First-principles data

r2SCAN+rVV10 gives a surface O atom (bonded to Si, and to Si of the adsorbate; 0.1 Å above the adsorbate-free surface's top heavy atom) beside the adsorbed product of the step O-SiMe2(NMe2)* + O3 → O-SiMe(NMe2)(OOOMe)* (earlier: SiMe2(NMe2)2 binds at O-H and loses NMe2 as HNMe2) on low-cristobalite SiO2 (101) facet terminated by single silanols at 4.9/nm² (coverage 0.61 per nm²) (remark: the product may have lower forms) a bond distance R(O–Si) of 1.61 Å and an oxygen–silicon bond distance to the adsorbate of 1.63 Å.